Formula & Symmetry & Case & Functional & r2SCAN-based G0W0 direct–fundamental gap difference [eV] \\
\hline
orthorhombic indium monosulfide & No. 58 & start: r²SCAN & G0W0@r²SCAN & 0.31 \\